Calculated properties

At the LDA level, Cd substituting for In (site 1 of 2) in In2Ga3Al3P8 in Pm (1 in 4) (remark: doubtful: it includes the strain energy of another functional's geometry) shows a substitution energy of 1.00 eV.
According to PBEsol+D3(BJ), a neutral In vacancy (site 1 of 6) in In3Se2S in P3m1 (36-site supercell, all Δμ = 0 relative to the elemental phases) (remark: doubtful: it includes the strain energy of another functional's geometry) has an E_f of 3.05 eV.
According to optB86b-vdW, a neutral Hf vacancy in Hf4Ru7Si6 in Im-3m (34-atom cell, from the pure elements) (remark: doubtful: it includes the strain energy of another functional's geometry) has an E_f of 4.49 eV.
At the PBEsol level, Sb substituting for Co in VCo3 in Pm-3m (1 in 24) shows a substitution energy of 0.82 eV.
At the optB86b-vdW level, a neutral Zn vacancy (site 2 of 5) in ordered Mg0.375Zn0.625O in R3m (48-site supercell, all Δμ = 0 relative to the elemental phases) (remark: doubtful: it includes the strain energy of another functional's geometry) shows an E_f of 5.78 eV.
At the PBEsol level, a neutral Au vacancy (next to 5 Au, 4 In and 1 Sn) in Au6In2Sn in C2/m (supercell of 27 atoms) shows an electronic DOS in a window of about ±0.4 eV centered on the Fermi energy of 0.338 states/eV per atom.
According to MACE-MPA-0 (machine-learned potential), a neutral Zn vacancy (8-fold site) in Zr5RhZn4 in P4/mmm (40-site supercell, all Δμ = 0 relative to the elemental phases) has an E_f of 1.70 eV.
According to r2SCAN, a neutral O vacancy in CaBi2O6 in P-31m (27-atom cell) has a maximum displacement of a host atom from its unrelaxed position of 0.433 angstrom.
According to PBEsol, a C dopant on a P site in K2NaInP2 in C2/c (1 out of 8) (remark: doubtful) has a maximum site-projected spin moment of 0.542 μB.
According to HSE06, the Au3Sb2 (11-20) surface in R-3m (7.9 Å thick film) (remark: doubtful: it includes the strain energy of another functional's geometry) has a surface energy per unit area of 0.62 J m⁻².
At the PBEsol level, a neutral O vacancy (site 2 of 5) in NaBaScSi2O7 in P21/m (24-site supercell, all Δμ = 0 relative to the elemental phases) shows an E_f of 5.75 eV.
At the r2SCAN level, MoCr4 in I4/m shows an average volume per atom of 12.3 Å3/atom.
According to LDA, a Bi dopant on a Se site (site 1 of 5) in ordered Mg0.4Cd0.6Se in Cm (1 out of 15) (remark: doubtful: it includes the strain energy of another functional's geometry) has a substitution energy of 3.05 eV.
At the r2SCAN+rVV10 level, the VCoGe (100) surface in Pnma (14.9 Å thick film) shows a WF of 4.07 eV.
According to rMS-RPBEl, In2Ag2Au2BiSb in Amm2 (remark: doubtful: it includes the strain energy of another functional's geometry) has a formation energy per atom of -0.06 eV/atom.
At the r2SCAN+D3(BJ)-ATM level, ordered Ge0.9Si0.1 in I-4 shows a theoretical largest energy gap near the Fermi level of 0.606 eV and a theoretical energy separation between the highest filled and lowest empty states of 0.606 eV.
At the HSE12 level, the Sr2Ca2Zn3 (0001) surface in R-3m (8.8 Å thick film) shows a theoretical energy gap of 0.00 eV.
According to N12, the TiTaMoCo (110) surface in F-43m (6.5 Å thick film) (remark: doubtful: it includes the strain energy of another functional's geometry) has a surface energy per unit area of 2.79 J m⁻².
At the MACE-MPA-0 (machine-learned potential) level, ZnGeSbAs in I212121 shows an average volume per atom of 26.4 Å3/atom.
According to PBEsol, the CaFeSn3 (100) surface in I4mm (4.7 Å thick film) has a total magnetic moment per atom of 0.41 μB/atom.
At the PBEsol level, Au substituting for Pt in TiCo2Pt in P4/mmm (12.5% Au) shows an electronic DOS in a window of about ±0.4 eV centered on the Fermi energy of 0.975 states/eV per atom, an electron spin polarization in an energy window around E_F of -37.37 %, a total spin magnetic moment of the cell of 11.18 μB and a maximum site-projected spin moment of 0.892 μB.
According to PET-MAD-S 1.6 (machine-learned potential), Ba2Ag in Pnma has a formation energy per atom of -0.20 eV/atom.
According to r2SCAN, HfZrTi2As2 in Cmcm has a polycrystalline shear wave velocity of 3.062 km/s and a θ_D from elastic constants of 391.5 K.
At the B3LYP level, a Ga dopant on a Mg site in MgNi2O4 in I41/amd (1 out of 4) shows a theoretical largest energy gap near the Fermi level of 0.754 eV, a theoretical energy separation between the highest filled and lowest empty states of 0.000 eV, a total spin magnetic moment of the cell of 9 μB and a maximum site-projected spin moment of 1.145 μB.
According to HSEsol, the EuHgPb (10-10) surface in P63mc (17.2 Å thick film) has an electron spin polarization in an energy window around E_F of 33.48 % and a maximum site-projected spin moment of 7.053 μB.
According to HSE06, a neutral Si vacancy (site 1 of 3) in Sr2Pt3PdSi4 in P-4m2 (supercell of 30 atoms) has an electronic DOS in a window of about ±0.4 eV centered on the Fermi energy of 0.425 states/eV per atom.
According to B1WC, W substituting for V in tetragonal zircon BiVO4 in I41/amd (1 in 6) has a theoretical largest energy gap near the Fermi level of 2.915 eV, a theoretical energy separation between the highest filled and lowest empty states of 0.000 eV, a total spin magnetic moment of the cell of 1 μB and a maximum site-projected spin moment of 0.431 μB.
According to r2SCAN+SOC, a Sc dopant on a Pt site in Pt2Sn3 in P63/mmc (x_Sc = 8.33%) has an electronic DOS in a window of about ±0.4 eV centered on the Fermi energy of 0.349 states/eV per atom.
According to PBEsol, the CoNi2Zn (10-10) surface in R-3m (5.1 Å thick film) has a surface energy per unit area of 2.22 J m⁻².
At the PBEsol level, a P dopant on a Se site (site 5 of 6) in Cd2Zn2Se3Te in Pm (1 out of 12) (remark: doubtful: the moment doesn't fit the electron count, so bands are partly filled on this k-mesh) shows a total spin magnetic moment of the cell of 0.549 μB and a maximum site-projected spin moment of 0.128 μB.
At the r2SCAN level, the Cs2CuAuCl2Br4 (100) surface in I4/mmm (7.5 Å thick film) shows an ionization potential (IP) of 6.18 eV.
According to r2SCAN, the CsMgInAs2 (010) surface in C2/m (4.4 Å thick film) has a theoretical direct gap E_g,dir of 1.601 eV.